| crystal | symmetry | functional | direction-averaged hole mass m_h (harmonic mean) [m_e] | Hill shear modulus [GPa] | isotropic Young's modulus in the Voigt–Reuss–Hill (VRH) scheme [GPa] | C11 [GPa] | C12 [GPa] |
|---|---|---|---|---|---|---|---|
| MgCdBe2Se4 | P3m1 | PBEsol | 0.402 | 18.37 | 49.92 | 85.30 | 39.05 |